DFT results

AgInSeTe (space group Cc) | r²SCAN+rVV10 | shear modulus 13 GPa | Young's modulus E 36 GPa
KZnSb (space group P63/mmc) | DFT (r2SCAN) | shear modulus 21 GPa | Young's modulus E 50 GPa